Simulation summary

1,3-CHD* on Mo(110) precovered with 1.7 C6H6 nm⁻², 1.75 nm² cell, chd: 1,3-cyclohexadiene
functional: RPBE//rev-vdW-DF2
remark: the same calculation in rev-vdW-DF2 missed its lab check on clean surfaces
adsorption energy E_ads (negative = bound): -0.58 eV

HfO2 (hafnium dioxide) in Pca2_1, C atom occupying an O lattice site, charge +3, at a 4-fold site of O, C1 symmetry, atom: the defect's C, with 2 O and 3 Hf as neighbours
functional: r2SCAN
on-site IFC along the stiffest principal axis (rest of the lattice fixed): 33.1 eV/Å²
on-site force constant along the intermediate principal axis (all other atoms fixed): 29.3 eV/Å²
lowest eigenvalue of the single-atom Hessian (all other atoms frozen): 11.1 eV/Å²